DFT results

SrZnNiF6 (P-31c), (10-11) surface, ending in F over F and Zn, from the bulk band edges | r²SCAN+U | IP 7.60 eV
4H-SnSe2 (P63mc), (0001) surface, ending in Se over Sn, from the bulk band edges | HSE | IP 6.43 eV
ScIn(AsO4)2 (I-4m2), (101) surface, ending in Sc over 2 O, from the bulk band edges | r²SCAN | IP 7.06 eV
BaSc4Si5O17 (P21/m), (100) surface, ending in 2 O over Sc2O7, from the bulk band edges | HSE | IP 8.09 eV
C12H12Dy2N2O16 (P-1, #2), (100) surface plane, outermost layer H (out of CH2O), subsurface CH, H (out of HN), H, H, a half layer of O, H, N (out of HN), C (out of CH) and C, from the bulk band edges | HSE (remark: 4f levels left out) | IP 6.42 eV
MgMnGa4Se8 (P-4), (100) surface, ending in Se over half a plane of Se and MgGa2, from the bulk band edges | HSE | IP 7.13 eV
AgCu3In4Te8 (P1, #1), (102) surface plane, outermost layer Te, subsurface Cu2In2Te2, from the bulk band edges | HSE | IP 5.23 eV
La3WO7 (P21/m), (12-1) surface, ending in O over O and O, from the bulk band edges | HSE | IP 3.68 eV